Computed values

r²SCAN+rVV10 gives the band of the O-H stretch of hydrogen-bonded OH bonded to Si (the higher in wavenumber of 2 such; one mode per cell) at the reacting site before the step O-H* + SiMe3(OMe) → O-SiMe2(OMe)* + CH4 on amorphous SiO2 with a surface OH density of 4.1 nm⁻² (A_cell = 1.5 nm²) (remark: such values missed their lab check in r2SCAN+rVV10; one small patch, and a learned potential made the glass; rough for a hydrogen-bonded group) an anharmonic frequency (Morse estimate) of 3395 cm⁻¹.